First-principles data

Compound	Symmetry	System	Functional	Remark	Formation enthalpy [eV]
Pt-Al compound Pt2Al3	P-3m1, #164	Al(Pt)⁰ defect, 30-atom supercell, Al-rich conditions	PBE	doubtful: it includes the strain energy of another functional's geometry	0.46
Li2ZnOSe	P4/mmm, #123	Se(Zn)⁰ defect, 40-atom cell, μ_i = μ_i(pure element)	SevenNet-0 (machine-learned potential)	-	2.53
rutile-type ruthenium(IV) oxide	-	O(i)⁰ defect, 24-atom supercell, O-rich conditions	PBEsol	-	2.91
yttrium bismuth antimonide Y4Bi3Sb	Pm-3m, #221	Bi(Sb)⁰ defect, 32-atom cell, μ_i = μ_i(pure element)	PBE	-	0.48
scandium indium aluminum nitride ScInAlN3	P3m1, #156	V(N)⁰ defect (next to 3 Al and 3 In), 24-atom cell, μ_i = μ_i(pure element)	LDA	doubtful: it includes the strain energy of another functional's geometry	3.36
lanthanum copper antimonide LaCuSb2	P4/nmm, #129	V(La)⁰ defect, 32-atom cell, μ_i = μ_i(pure element)	AM05	doubtful: it includes the strain energy of another functional's geometry	4.50
strontium nickel arsenide SrNi2As2	I4/mmm, #139	V(As)⁰ defect, (001) biaxial strain ε = +3% (indexed on the ordered crystal's axes), 25 atoms per cell, elemental reference states	MACE-MPA-0 (machine-learned potential)	-	1.38
pentatantalum trisilicide	Fmmm, #69	V(Ta)⁰ defect (4-fold site), 32-atom supercell, Si-rich conditions	MACE-MPA-0 (machine-learned potential)	-	1.35
ordered Ge0.25Si0.75O2	Cmmm, #65	V(O)⁰ defect (site 3 of 3), 24-atom cell, μ_i = μ_i(pure element)	r2SCAN	-	5.21
ordered InP0.5As0.5	P-4m2, #115	V(As)⁰ defect, 32-atom cell, μ_i = μ_i(pure element)	PBE	-	2.29
β-MgPd3	Pm-3m, #221	V(Pd)⁰ defect, 32-atom supercell, Pd-rich conditions	PBE	doubtful: it includes the strain energy of another functional's geometry	1.13
InSb3S6	Cm, #8	S(Sb)⁰ defect (site 2 of 3), 30-atom cell, μ_i = μ_i(pure element)	PET-MAD-S 1.6+D3(BJ) (machine-learned potential)	-	1.32
tantalum niobium nitride TaNbN	P31m, #157	H(i)⁰ defect, 27-atom cell, μ_i = μ_i(pure element)	PBE	-	0.09
InAs	P3m1	neutral As vacancy, under +2% of biaxial strain in the (0001) plane, 36-atom cell, In-rich	MACE-MPA-0 (machine-learned potential)	-	1.52
ordered Ge0.5Si0.5O2	Pmmm, #47	V(O)⁰ defect (next to 1 Ge and 2 Si), 36-atom cell, μ_i = μ_i(pure element)	SevenNet-l3i5 (machine-learned potential)	-	4.40
strontium cadmium zinc arsenide SrCdZnAs2	P3m1, #156	As(Cd)⁰ defect, 45-atom cell, μ_i = μ_i(pure element)	SevenNet-l3i5 (machine-learned potential)	-	0.91
Se	P3121	neutral H interstitial, 27-atom cell, from the pure elements	PBE	doubtful: it includes the strain energy of another functional's geometry	1.20
ordered Hf0.25Ti0.75O2	Cmmm, #65	V(O)⁰ defect (site 3 of 3), 24-atom cell, μ_i = μ_i(pure element)	PBEsol	-	4.81
ordered PbS0.5Se0.5	R-3m, #166	Pb(Se)⁰ defect, 28-atom cell, μ_i = μ_i(pure element)	SCAN	doubtful: it includes the strain energy of another functional's geometry	3.04
ordered Sn0.0625Ge0.0625Si0.875	P-42m, #111	Li(i)⁰ defect, 32-atom cell, μ_i = μ_i(pure element)	PET-OMat-S (machine-learned potential)	-	0.09
manganese diboride	P6/mmm, #191	V(B)⁰ defect, 24-atom supercell, B-rich conditions	PBEsol	-	0.58
Ag3In	P-3m1	neutral Ag vacancy (next to 12 Ag), 36-atom cell, Ag-rich	SevenNet-l3i5 (machine-learned potential)	-	0.70
sodium tetrasulfide	I-42d, #122	V(S)⁰ defect (2-fold site), 24-atom supercell, Na-rich conditions	PBEsol+D3(BJ)	doubtful: it includes the strain energy of another functional's geometry	-0.12
NbFeSb	F-43m	neutral Fe vacancy, 24-atom cell, from the pure elements	PBEsol	-	2.95